Calculated properties

We ran r2SCAN+rVV10 on Rb2NiTiS4 [P-1] and found that its average electron effective mass is 29.00 m_e.